Computed values

With r2SCAN+rVV10, we obtain for NaCl-type GaN with 4.17% Sr and 4.17% Ge substitution on the cation sublattice (unstressed, disorder represented by a single Ga44Sr2Ge2N48 quasirandom cell) an effective coordination number of N of 5.7 and a mean bond length of N of 2.110 Å.
With r2SCAN+rVV10, we obtain for NaCl-type AlN with 16.7% Mg and 16.7% Ge substitution on the cation sublattice (unstressed, disorder represented by a single Al32Mg8Ge8N48 quasirandom cell) an effective coordination number of N of 5.9 and a mean bond length of N of 2.042 Å.
With r2SCAN+rVV10, we obtain for layered hexagonal AlN alloyed with Ga and Lu (4.17% and 4.17% of the cation sublattice, respectively), flat layers imposed (unstressed, disorder represented by a single Al44Ga2Lu2N48 quasirandom cell) an effective coordination number of N of 4.6 and a mean bond length of N of 1.957 Å.
With r2SCAN+rVV10, we obtain for zinc blende AlN with Ga on 16.7% of the cation sites and La on 16.7% of the cation sites (stress-free, one quasi-random Al32Ga8La8N48 cell) an effective coordination number of N of 3.4 and a mean bond length of N of 1.930 Å.
Calculations on layered hexagonal GaN alloyed with Be and Zr (25% and 25% of the cation sublattice, respectively), flat layers imposed (unstressed, disorder represented by a single Ga24Be12Zr12N48 quasirandom cell) with r2SCAN+rVV10 yield an effective coordination number of N of 3.2 and a mean bond length of N of 1.902 Å.
With r2SCAN+rVV10, we obtain for sphalerite-type GaN with Li and Si occupying 12.5% and 25% of the cation sublattice, respectively (unstressed, disorder represented by a single Ga30Si12Li6N48 quasirandom cell) an effective coordination number of N of 3.6 and a mean bond length of N of 1.871 Å.
With r2SCAN+rVV10, we obtain for layered hexagonal (held flat) AlN with Be on 8.33% of the cation sites and Hf on 8.33% of the cation sites (stress-free, one quasi-random Al40Be4Hf4N48 cell) an effective coordination number of N of 4.4 and a mean bond length of N of 1.944 Å.
Calculations on rock salt GaN with Be on 16.7% of the cation sites and Ti on 16.7% of the cation sites (stress-free, one quasi-random Ga32Be8Ti8N48 cell) with r2SCAN+rVV10 yield an effective coordination number of N of 4.6 and a mean bond length of N of 2.003 Å.